Compound	Space group	Theory	Volume [A^3/atom]
tetragonal LaYIr2B2N2	No. 99	revTPSS	13.5
hexagonal Hf2Se (dihafnium selenide)	No. 194	optB88-vdW	21.2